Computed values

Q: What does r2SCAN+rVV10 give for the reaction O-AlMe(OiPr)* + H2O → O-Al(OH)(OiPr)* + CH4 (co-reactant's ligand exchange; following O-H* + AlMe2(OiPr) → O-AlMe(OiPr)* + CH4; the grafted Al is bonded to one O and one OH of the surface) on hydroxylated α-Al2O3(0001), with 15.3 bridging OH per nm² (1.37 nm² cell)?
A: The Al-O bond length of the newly formed bond in the product is 1.74 Å.

Q: What does r2SCAN+rVV10 give for the reaction O-H* + AlMe2(OiPr) → O-AlMe2* + iPrOH (first ligand exchange) on α-cristobalite SiO2(101) with 4.9 single silanols per nm² (1.63 nm² cell)?
A: The length of the newly formed Al–O bond in the product is 1.74 Å.

Q: What does r2SCAN+rVV10 give for the reaction O-H* + AlMe3 → O-AlMe2* + CH4 (first ligand exchange) on a-InGaZnO4 with 6.9 OH/nm² (1.16 nm² surface cell) (remark: one patch of a glass that a learned potential made)?
A: The Al-O bond length of the newly formed bond in the product is 1.82 Å.